DFT results

With r2SCAN meta-GGA, we obtain for a freestanding (110) thin film (t = 0.62 nm) of Al2Sc (Fd-3m) (5-atomic-layer slab with two Al-terminated surfaces) (remark: not checked against measurements; magnetic here, unlike the bulk, perhaps spuriously) an excess energy over the bulk crystal (0 K, surplus atoms referred to Al metal) of 0.507 eV/atom and an excess energy per nominal surface area (0 K, surplus atoms referred to Al metal) of 1.41 J/m².
With RPBE on rescaled PBEsol geometries, we obtain for a free-standing 0.83 nm diameter [111] nanowire of Co (Fm-3m) (31 atoms per repeat) (remark: not checked against measurements) an excess energy over the bulk crystal (0 K) of 0.768 eV/atom and an excess energy per nominal surface area (0 K) of 2.33 J/m².
With RPBE on rescaled r2SCAN geometries, we obtain for a freestanding (01-12) thin film (t = 0.42 nm) of Pt2Al3 (P-3m1) (number of atomic layers N = 6) (remark: not checked against measurements) an excess energy over the bulk crystal (0 K) of 0.615 eV/atom and an excess energy per nominal surface area (0 K) of 1.28 J/m².
With r2SCAN meta-GGA, we obtain for a freestanding (111) thin film (t = 1.93 nm) of tantalum(IV) carbide (Fm-3m) (15-atomic-layer slab with two Ta-terminated surfaces) (remark: not checked against measurements) an excess energy over the bulk crystal (0 K, surplus atoms referred to Ta metal) of 0.144 eV/atom and an excess energy per nominal surface area (0 K, surplus atoms referred to Ta metal) of 2.00 J/m².